First-principles data

* alpha-Al2O3 (R-3c), Ga on Al's site next to interstitial H, charge +1, C1 symmetry: PBEsol at r2SCAN's lattice H–O bond length at the defect 1.020 angstrom, H...O separation between the hydrogen of the defect and the closest acceptor it points towards 1.666 angstrom